DFT results

Calculations on the etch step (*Ge)3GeBr + Br2(g) → (*Ge)2GeBr2 + *GeBr (Br2 breaking the Ge-Ge back bond) on Ge(111), with one Br on each top Ge atom (1.25 nm² cell) with rev-vdW-DF2//r2SCAN+rVV10 (remark: not checked against measurements; other bonds change too) yield a product energy minus the sum of the isolated reactant energies of -0.20 eV.
Calculations on the reaction Co(EtCp)* → Co* + (EtCp)* on Co/Si-terminated CoSi2(110) with optB88-vdW//rev-vdW-DF2 (remark: this method puts whole depositions too far uphill) yield an energy of reaction with all species adsorbed separately of -0.13 eV.
With optB88-vdW//rev-vdW-DF2, we obtain for the surface reaction HCOOH_ads → CHOH_ads + O_ads on Rh(111) with 3.0 × 10¹⁴ cm⁻² of preadsorbed CH2CHCH2 (slab area 1.01 × 10⁻¹⁴ cm² per cell) (remark: not checked against measurements) an energy of reaction with all species adsorbed separately of 0.24 eV.
With HSE06-D3(BJ)//r2SCAN+rVV10, we obtain for the reaction O-SiH3* + OH → O-SiH2* + H2O (hydrogen abstraction by a radical; following O-H* + SiH3(NiPr2) → O-SiH3* + HNiPr2; the grafted Si is bonded to one O of the surface) on α-cristobalite SiO2(101) with 4.9 single silanols per nm² (1.63 nm² cell) (remark: not checked against measurements) a final-state energy with the by-product desorbed, referenced to the isolated reactants of -1.24 eV, a net energy change for adsorption plus surface reaction, starting from separated reactants and excluding product desorption of -1.85 eV and a desorption energy of the gaseous byproduct of 0.61 eV.
With r2SCAN+rVV10//rev-vdW-DF2, we obtain for the reaction Pt(MeCp)* + O* → Pt(cyclo[C(CH2)CHCHCHCH])* + OH* on Pt(111) (remark: this method puts whole depositions too far uphill; an adsorbate's ring lies on the surface, and has nearly left its metal) an energy of reaction with all species adsorbed separately of -0.20 eV.
Calculations on the reaction Si-O + HBr → Si-Br + H-O of one molecule with one Si-O bond in amorphous-phase La2Si2O7 (one bond selected for low E_product, r = 1.7 Å, θ(Si–O–Si) = 140°, nearest neighbors of attacked Si: 4 O, of leaving O: 2 Si) with r2SCAN on r2SCAN+rVV10 geometries (remark: the same calculation in r2SCAN+rVV10 missed its lab check on reaction energies; a learned potential made the glass; other bonds change too; the search is unsure in glasses with a metal; the molecule splits at another bond first) yield an energy of reaction from the separated gas molecule and glass, negative when energetically favored of -0.15 eV.
Calculations on the reaction Zr(MeCp)2(CH3)* → Zr(MeCp)2* + CH3* on Al-terminated D023-ZrAl3(110) with r2SCAN+rVV10//rev-vdW-DF2 (remark: this method puts whole depositions too far uphill) yield an energy of reaction with all species adsorbed separately of -0.06 eV.
With optB88-vdW//rev-vdW-DF2, we obtain for the reaction HN(CH3)2* → N(CH3)2* + H* on Al-terminated γ-TiAl(110) precovered with 17.5 Al per nm² (slab area 1.37 × 10⁻¹⁴ cm² per cell) (remark: not checked against measurements) an energy of reaction with all species adsorbed separately of -0.44 eV.
Calculations on AlH(CH3)2* → Al(CH3)2* + H* on a NiAl(110) slab (Al/Ni-terminated) with a preadsorbed Cp coverage of 3.7 nm⁻² (slab area 1.64 × 10⁻¹⁴ cm² per cell) with RPBE//rev-vdW-DF2 (remark: this method puts whole depositions too far uphill; the layer rearranges into a higher form than its reference, and a lower one may exist; an adsorbed state may be short-lived) yield an energy of reaction with all species adsorbed separately of 0.17 eV.
With r2SCAN+rVV10//rev-vdW-DF2, we obtain for decomposition of adsorbed CH2CH to adsorbed CH2 and adsorbed CH on Si/Ti-terminated Ti5Si3(0001) (remark: not checked against measurements; run without spin, with rev-vdW-DF2's change with spin added; the program warned about an electronic state) an energy of reaction with all species adsorbed separately of -0.51 eV.
Calculations on the reaction W-O + HBr → W-Br + H-O of one molecule with one W-O bond in amorphous-phase WO3 (scission of a representative 1.91 Å bond, with 5 O around the attacked tungsten and 2 W subtending 108° at the leaving oxygen) with PBE0-D3(BJ) on r2SCAN+rVV10 geometries (remark: the same calculation in r2SCAN+rVV10 missed its lab check on reaction energies; a learned potential made the glass; its cells are open ones, with large voids; the search is unsure in glasses with a metal; the attacked bond doesn't fully break) yield an energy of reaction from the separated gas molecule and glass, negative when energetically favored of -0.30 eV.
Calculations on the reaction GaCl3(g) → GaCl2* + Cl* (dissociative adsorption; GaCl2 goes to the As atom and Cl to the Ga atom) at two bonded surface atoms (bare Ga and bare As) on bare GaAs(111)A(2×2) slab (slab model with a 1.66 nm² lateral cell) with HSE06-D3(BJ)//r2SCAN+rVV10 (remark: not checked against measurements; other bonds change too) yield a reaction energy with the separated reactants as the zero of energy, to the product of -2.79 eV.